| formula | system | functional | remark | result |
|---|---|---|---|---|
| the reaction Ni(CH2CHCH2)(Cp)* → Ni(CH2CHCH)(Cp)* + H* on Al/Ni-terminated NiAl(110) precovered with 2.1 CH3CH(CH2)CH3 per nm² | 0.94 nm² cell | optB88-vdW//rev-vdW-DF2 | the same calculation in rev-vdW-DF2 missed its lab check on clean surfaces' barriers | activation barrier from the adsorbed reactant 1.11 eV; energy of the transition state relative to the gas-phase reactant 0.22 eV; energy of the transition state less that on the clean surface, both relative to the gas -0.15 eV |
| the reaction cyclo[CCCHCCH(O)CH]* → CHCCCHCCHO* on Ir(100) | - | optB88-vdW//rev-vdW-DF2 | the same calculation in rev-vdW-DF2 missed its lab check | activation barrier from the adsorbed reactant 0.61 eV |
| SiH2I2* → SiH2I* + I* on CoSi2(111), Si-terminated, 0.7 iPr-DAD nm⁻² precoverage | 1.49 nm² cell, iPr-dad: 1,4-diisopropyl-1,4-diazabutadiene | r2SCAN+rVV10//rev-vdW-DF2 | the same calculation in rev-vdW-DF2 missed its lab check on clean surfaces' barriers; DFT didn't follow the whole path | activation barrier from the adsorbed reactant 0.73 eV; reverse activation barrier from the separately adsorbed products 2.49 eV; energy of the transition state relative to the gas-phase reactant 0.07 eV |
| HCHO* → CH2* + O* on Mo(110) precovered with 8.9 Cl/nm² | 1.12 nm² surface supercell | optB88-vdW//rev-vdW-DF2 | the same calculation in rev-vdW-DF2 missed its lab check on clean surfaces' barriers; the layer rearranges into a higher form than its reference, and a lower one may exist | activation barrier from the adsorbed reactant 0.53 eV; reverse activation barrier from the separately adsorbed products 1.79 eV; energy of the transition state less that on the clean surface, both relative to the gas 1.84 eV |
| the reaction SiH3CH3* → SiH2CH3* + H* on Si-terminated IrSi(011) (axes b < a < c) precovered with 5.1 F per nm² | 1.57 nm² cell | RPBE//rev-vdW-DF2 | it may split as it lands | activation barrier from the adsorbed reactant 0.22 eV |
| dissociation of adsorbed (CH3)3CNH2 into adsorbed CH3C(CH2)(CH3)NH2 and H on CO-precovered Ru(0001) (7.9 CO per nm²) | 1.02 nm² surface supercell | r2SCAN+rVV10//rev-vdW-DF2 | the same calculation in rev-vdW-DF2 missed its lab check on clean surfaces' barriers | activation barrier from the adsorbed reactant 0.69 eV; energy of the transition state less that on the clean surface, both relative to the gas -0.39 eV |
| surface reaction AlH(acac)(ads) → AlH(ads) + acac(ads) on Al/Ru-terminated RuAl(110) | acac: acetylacetonate | r2SCAN+rVV10//rev-vdW-DF2 | the same calculation in rev-vdW-DF2 missed its lab check; DFT didn't follow the whole path; the slab's lower magnetic state isn't used | activation barrier from the adsorbed reactant 1.64 eV |
| breakdown of Hf(HBr)(NH2)Br2 already adsorbed on Hf/N-terminated HfN(100) into Hf(NH2)Br2* and HBr* | - | r2SCAN+rVV10//rev-vdW-DF2 | the same calculation in rev-vdW-DF2 missed its lab check; a structure isn't fully relaxed; a bond is so stretched that an adsorbate may be little more than its pieces; freeing the products takes more than this barrier; the barrier may be far too high, as the path may not begin at the reactant's lowest pose; only an estimate, as no saddle converged; a reactant or product has no intact minimum | activation barrier from the adsorbed reactant 0.64 eV |